compound, system, functional, remark, initial-state In 1s binding-energy shift (relative to its element's mean in the defect-free film) [eV], initial-state In 1s binding-energy shift (relative to the same atom without the defect) [eV]
amorphous In-Ga-Zn oxide (In:Ga:Zn = 3:1:2), "In atom (bonded to 5 O and 1 H; to 6 O without the defect; 2.02 Å from the defect) at an O vacancy holding two H (charge 0; as two H on metals; the missing O was bonded to 2 In, 1 Ga and 1 Zn; nearest metals In at 2.0 Å, In at 2.2 Å, Ga at 2.3 Å, Zn at 2.8 Å and Ga at 3.3 Å)", DFT-r2SCAN, not checked against measurements; a learned potential made the glass; includes a lasting rearrangement of the glass; with the core hole its sign may differ, 0.03, 0.27
"amorphous mixed oxide of indium, gallium and zinc in the atomic proportions 5:1:3", "In atom (bonded to 6 O; 2.61 Å from the defect) at interstitial H (charge +1; as a hydroxyl; nearest metals Ga at 2.5 Å, In at 2.6 Å, In at 2.6 Å, In at 2.9 Å and In at 3.1 Å)", DFT-r2SCAN, "not checked against measurements; a learned potential made the glass; without the cell's charged background, about 0.2 eV higher per unit of positive charge; with the core hole its sign may differ", 0.13, 0.16
amorphous oxide of In and Zn in the atomic ratio 1:2, "In atom (bonded to 6 O; 3.84 Å from the defect) at an O vacancy (charge 0; the missing O was bonded to 2 In and 2 Zn; nearest metals Zn at 2.1 Å, Zn at 2.2 Å, In at 2.3 Å, In at 2.6 Å and Zn at 3.3 Å)", DFT-r2SCAN, not checked against measurements; a learned potential made the glass; with the core hole its sign may differ, -0.10, -0.06
amorphous oxide of In and Ga in the atomic ratio 1:2, "In atom (bonded to 6 O; 3.82 Å from the defect) at an O vacancy (charge 0; the missing O was bonded to 1 In and 2 Ga; nearest metals In at 1.7 Å, Ga at 1.8 Å, Ga at 2.8 Å, Ga at 3.1 Å and In at 3.3 Å)", DFT-r2SCAN, not checked against measurements; a learned potential made the glass; includes a lasting rearrangement of the glass; with the core hole its sign may differ, 0.01, -0.29
amorphous oxide of In and Ga in the atomic ratio 3:1, "In atom (bonded to 5 O; to 4 O without the defect; 3.77 Å from the defect) at an O vacancy (charge +2; the missing O was bonded to 2 In and 2 Ga; nearest metals Ga at 2.3 Å, In at 2.3 Å, Ga at 2.4 Å, In at 2.6 Å and Ga at 3.4 Å)", DFT-r2SCAN, "not checked against measurements; a learned potential made the glass; includes a lasting rearrangement of the glass; without the cell's charged background, about 0.2 eV higher per unit of positive charge; with the core hole its sign may differ", 0.44, 0.20
amorphous In-Zn oxide (In:Zn = 1:1), "In atom (bonded to 5 O; 3.12 Å from the defect) at interstitial H (charge +1; as a hydroxyl; nearest metals Zn at 2.3 Å, Zn at 2.3 Å, Zn at 2.6 Å, In at 2.6 Å and In at 2.8 Å)", DFT-r2SCAN, "not checked against measurements; a learned potential made the glass; without the cell's charged background, about 0.2 eV higher per unit of positive charge; with the core hole its sign may differ", 0.33, 0.12
amorphous In-Ga-Zn oxide (In:Ga:Zn = 3:2:1), "In atom (bonded to 6 O; 3.58 Å from the defect) at an O vacancy holding one H (charge -1; as H on metal; the missing O was bonded to 1 In, 2 Ga and 1 Zn; nearest metals Ga at 1.8 Å, In at 1.9 Å, Ga at 2.3 Å, Zn at 2.3 Å and Ga at 3.5 Å)", DFT-r2SCAN, "not checked against measurements; a learned potential made the glass; metals trap two of the electrons, and in HSE06 such forms are almost never as stable as charge +1; without the cell's charged background, about 0.2 eV higher per unit of positive charge; with the core hole its sign may differ", 0.22, 0.04
amorphous oxide of In and Zn in the atomic ratio 2:1, "In atom (bonded to 5 O; 3.90 Å from the defect) at interstitial H (charge -1; as H on metal; nearest metals Zn at 1.7 Å, In at 2.0 Å, Zn at 2.5 Å, In at 3.1 Å and In at 3.3 Å)", DFT-r2SCAN, "not checked against measurements; a learned potential made the glass; usually not the lowest form at this charge; includes a lasting rearrangement of the glass; without the cell's charged background, about 0.2 eV higher per unit of positive charge; with the core hole its sign may differ", -0.47, 0.10